Calculated properties

Within HSE06-D3(BJ)//r2SCAN+rVV10, the reaction H* + H* → H2(g) (recombinative desorption; both atoms leave one Si atom) with both atoms from the first of two neighbouring top atoms that aren't dimerised (SiH-H and SiH-H) on hydrogen-terminated Si(001)-2×1 surface, in-plane strain −1.5% (positive = tensile) (2.29 nm² surface cell) (remark: r2SCAN+rVV10 missed its lab check on barriers; a higher saddle may lie on the way) is found to have a forward reaction barrier, E$_{a}$,fwd of 2.05 eV and an E$_{a}$,rev (from adsorbed products) of 0.42 eV.